Computed values

HSE run on diamond cubic silicon (Fd-3m), substitutional platinum atom next to a substitutional arsenic atom (Pt_Si–As_Si), charge -1, spin 1, about C3v symmetry, nucleus: Si with 1 Pt at 2.31 Å and 3 Si at 2.33 to 2.36 Å, 2.31 Å from the atom with the most spin, mean of 3 alike (remark: the ground state is unsure; sensitive to the k-mesh; rough, as it's sensitive to the k-mesh; the isotropic part lacks core polarization) finished: principal ²⁹Si hyperfine value (smallest in size) = -53.1 MHz, principal ²⁹Si hyperfine value (middle in size) = -53.9 MHz, principal ²⁹Si hyperfine value (largest in size) = -82.8 MHz